Q: What does r²SCAN give for hexagonal BeW3O7 (10-10) (space group P63)?
A: The E_surf is 1.8 J/m2.

Task: estimate the r²SCAN result for the (0001) surface of Pd3RuO8 (space group R-3m).
Answer: E_surf 1.0 J/m2

Q: What does r²SCAN give for hexagonal PtBe4Al (21-30) (space group P-6m2)?
A: The E_surf is 1.6 J/m2.

Task: estimate the r²SCAN result for trigonal Rb3ReO5 (10-10) (space group P-3) (remark: perhaps lowered by a distortion).
Answer: E_surf 0.2 J/m2

Task: estimate the GGA-PBEsol result for the (105) surface of Nd2BiO2 (space group I4/mmm).
Answer: E_surf 0.9 J/m2

Task: estimate the r²SCAN result for monoclinic Sr5Ge2N6 (11-2) (space group C2/c).
Answer: E_surf 0.8 J/m2

Task: estimate the r²SCAN result for chalcopyrite ZnGeSb2 (111) (remark: may be polar).
Answer: E_surf 0.6 J/m2

Task: estimate the r²SCAN result for orthorhombic In2GeS (010) (space group Pna21).
Answer: E_surf 0.5 J/m2